Simulation summary

| crystal | space group | case | method | remark | result |
|---|---|---|---|---|---|
| Ag3Mn3VSe8 | R-3m | neutral V interstitial, 30-atom cell | r²SCAN+rVV10 | - | density of states within about 0.4 eV of the Fermi level 0.378 states/eV per atom; spin polarisation near the Fermi level 96.72 %; net spin moment of the cell 31 μB; largest spin moment on one atom 4.095 μB |
| monoclinic Sn3Se4S2 | Cm | - | rev-vdW-DF2 | - | calculated band gap 0.5 eV |
| rhombohedral Ru3PtGa4 | R-3m | neutral Pt vacancy defect, 32-atom supercell, referenced to the pure elements | OFR2 | doubtful: it includes the strain energy of another functional's geometry | formation energy 2.0 eV |
| tetragonal TiNb14Al | P4/mmm | neutral Ti on the Nb site (site 2 of 5), calculated in a cell of 32 atoms | PBEsol | - | density of states within about 0.4 eV of the Fermi level 1.213 states/eV per atom |